Simulation summary

According to r2SCAN on r2SCAN+rVV10 geometries, a surface Ru atom (bonded to 9 Ru, and to Si of the adsorbate; 1.2 Å below the adsorbate-free surface's top heavy atom) beside reacted SiBr4 (split into Br2Si (on O and Ru) and 2 × Br (on Ru)) on Ru(0001) with one hcp-bound O atom per four top-layer Ru atoms (2×2 periodicity) (at a coverage of 0.99/nm²) (remark: other products may be lower) has an atoms-in-molecules (AIM) charge on Ru in the ground state of -0.23 e and a q_Bader(Ru) with the core hole (hole charge included) of -0.53 e.

According to r2SCAN on r2SCAN+rVV10 geometries, a surface Ru atom (bonded to 6 Al and 4 Ru, and to Si and Br of the adsorbate; 0.2 Å above the adsorbate-free surface's top heavy atom) beside reacted SiBr4 (split into BrSi (on Ru), 2 × Br (on Al and Ru) and Br (on Ru)) on clean RuAl(110) slab (at a coverage of 1.00/nm²) (remark: other products may be lower) has an atoms-in-molecules (AIM) charge on Ru in the ground state of -1.62 e and a q_Bader(Ru) with the core hole (hole charge included) of -1.49 e.